First-principles data

| Compound | Theory | Eckart tunneling coefficient of the highest-lying transition state at 100 °C | Eckart tunneling coefficient of the highest-lying transition state at 200 °C | Eckart tunneling coefficient of the highest-lying transition state at 300 °C | Eckart tunneling coefficient of the highest-lying transition state at 400 °C |
|---|---|---|---|---|---|
| gas-phase reaction Rh(CH₂CHCH₂)₃ + CH₃SH → Rh(CH₂CHCH₂)₂(CH₃S) + CH₃CHCH₂ | ωB97M-V//ωB97X-D3(BJ) | 2.8 | 1.9 | 1.6 | 1.4 |